First-principles data

| formula | symmetry | functional | cell volume per atom [Å3/atom] |
|---|---|---|---|
| As2 Ta1 W1 | P$\bar{6}$m2 | r2SCAN+rVV10 | 17 |
| GaAl(H$_2$S)BrCl$_5$·H$_2$O | P2$_1$ | r2SCAN+rVV10 | 21 |
| Sc2Au3Al5 | Cmc21 | r2SCAN | 18 |
| Ga1 In2 Ni3 | P$\bar{6}$m2 | r2SCAN | 16 |
| Nb3 Sb1 Te13 Ti3 | R3m | r2SCAN+rVV10 | 24 |
| S5 Sc2 Zr1 | C2/m | r2SCAN | 23 |
| ordered SnTe$_{0.5}$S$_{0.5}$ | Pmn2$_1$ | HSE06 | 29 |
| Fe2 O7 Pt2 | P2$_1$/c | r2SCAN+U | 11 |